{"compound": "Pd₄Cu₂AgH₃", "space_group": "I4mm", "method": "r2SCAN+rVV10", "modulus of elasticity in shear [GPa]": 46, "Young's modulus [GPa]": 126}
{"compound": "MnFeSi₂", "space_group": "P2₁", "method": "DFT-r2SCAN", "modulus of elasticity in shear [GPa]": 108, "Young's modulus [GPa]": 275}
{"compound": "Ag₂HgZn₂", "space_group": "P4/mbm", "method": "r2SCAN+rVV10", "modulus of elasticity in shear [GPa]": 32, "Young's modulus [GPa]": 86}
{"compound": "AlVO₄", "space_group": "P1̄", "method": "DFT-r2SCAN", "modulus of elasticity in shear [GPa]": 60, "Young's modulus [GPa]": 155}
{"compound": "ZnSnO₂", "space_group": "Pnnm", "method": "r2SCAN+rVV10", "modulus of elasticity in shear [GPa]": 23, "Young's modulus [GPa]": 58}
{"compound": "ZnAl₅Si", "space_group": "R3m", "method": "DFT-r2SCAN", "modulus of elasticity in shear [GPa]": 35, "Young's modulus [GPa]": 92}
{"compound": "(BF₃)(CF₄)₂(ClO₂F)", "space_group": "P1", "method": "r2SCAN+rVV10", "modulus of elasticity in shear [GPa]": 4, "Young's modulus [GPa]": 11}
{"compound": "Li3SnSb3Te7", "space_group": "R3", "method": "DFT-r2SCAN", "modulus of elasticity in shear [GPa]": 18, "Young's modulus [GPa]": 45}
{"compound": "Ba₂AgP", "space_group": "R3̄m", "method": "r2SCAN+rVV10", "modulus of elasticity in shear [GPa]": 13, "Young's modulus [GPa]": 34}
{"compound": "CaCr₃O₄", "space_group": "Pm3̄n", "method": "r2SCAN+U", "modulus of elasticity in shear [GPa]": 76, "Young's modulus [GPa]": 197}
{"compound": "SC16 GaAs", "method": "r2SCAN+rVV10", "modulus of elasticity in shear [GPa]": 53, "Young's modulus [GPa]": 127, "experiment": "GaAs (F-43m): Young's modulus = 119 GPa (single crystal); GaAs (phase not stated): shear modulus = 46.6 GPa (isotropic average)"}
{"compound": "Hg2Ge2AsP3", "space_group": "C2", "method": "DFT-r2SCAN", "modulus of elasticity in shear [GPa]": 38, "Young's modulus [GPa]": 96}
{"compound": "Cs₂HgCdF₆", "space_group": "Fm3̄m", "method": "DFT-PBEsol", "modulus of elasticity in shear [GPa]": 20, "Young's modulus [GPa]": 53}
{"compound": "B19 WIr", "method": "DFT-r2SCAN", "modulus of elasticity in shear [GPa]": 197, "Young's modulus [GPa]": 499}
{"compound": "TiNbRu₂", "space_group": "P4/mmm", "method": "DFT-PBEsol", "modulus of elasticity in shear [GPa]": 89, "Young's modulus [GPa]": 238}
{"compound": "cubic SrGeO₃", "method": "DFT-r2SCAN", "modulus of elasticity in shear [GPa]": 136, "Young's modulus [GPa]": 331}
{"compound": "In₇GaSe₈", "space_group": "P6₃mc", "method": "DFT-r2SCAN", "modulus of elasticity in shear [GPa]": 12, "Young's modulus [GPa]": 29}
{"compound": "Al₃BC", "space_group": "P6₃cm", "method": "DFT-r2SCAN", "modulus of elasticity in shear [GPa]": 140, "Young's modulus [GPa]": 321}
{"compound": "AuS", "space_group": "P21/c", "method": "r2SCAN+rVV10", "modulus of elasticity in shear [GPa]": 22, "Young's modulus [GPa]": 58}
{"compound": "NaLi₁₁P₄", "space_group": "P3m1", "method": "r2SCAN+rVV10", "modulus of elasticity in shear [GPa]": 33, "Young's modulus [GPa]": 77}
{"compound": "ScPd₂Au", "space_group": "P4/mmm", "method": "r2SCAN+rVV10", "modulus of elasticity in shear [GPa]": 70, "Young's modulus [GPa]": 184}
{"compound": "InTe", "space_group": "P6₃/mmc", "method": "r2SCAN+rVV10", "modulus of elasticity in shear [GPa]": 26, "Young's modulus [GPa]": 66}
{"compound": "V4Be2C5", "space_group": "P-3m1", "method": "DFT-r2SCAN", "modulus of elasticity in shear [GPa]": 232, "Young's modulus [GPa]": 550}
{"compound": "Be2Al2CSe2S", "space_group": "Pmm2", "method": "DFT-r2SCAN", "modulus of elasticity in shear [GPa]": 67, "Young's modulus [GPa]": 163}
{"compound": "SnGeTe2", "space_group": "Pmc21", "method": "r2SCAN+rVV10", "modulus of elasticity in shear [GPa]": 16, "Young's modulus [GPa]": 40}
{"compound": "BeGaAsTe", "space_group": "R3m", "method": "r2SCAN+rVV10", "modulus of elasticity in shear [GPa]": 44, "Young's modulus [GPa]": 109}
{"compound": "NaMgBr₃", "space_group": "Pnma", "method": "DFT-r2SCAN", "modulus of elasticity in shear [GPa]": 15, "Young's modulus [GPa]": 39}
{"compound": "Sc₅Se₄", "space_group": "R3̄m", "method": "DFT-PBEsol", "modulus of elasticity in shear [GPa]": 46, "Young's modulus [GPa]": 116}
{"compound": "MgCd2Te3", "space_group": "Cc", "method": "r2SCAN+rVV10", "modulus of elasticity in shear [GPa]": 13, "Young's modulus [GPa]": 36}
{"compound": "Sc₃MoO₆", "space_group": "R3̄", "method": "r2SCAN+U", "modulus of elasticity in shear [GPa]": 75, "Young's modulus [GPa]": 197}
{"compound": "Lu₂ZrN₃", "space_group": "P3̄m1", "method": "DFT-r2SCAN", "modulus of elasticity in shear [GPa]": 166, "Young's modulus [GPa]": 396}
{"compound": "Cd₂GaAsS₂", "space_group": "Cmc2₁", "method": "r2SCAN+rVV10", "modulus of elasticity in shear [GPa]": 24, "Young's modulus [GPa]": 64}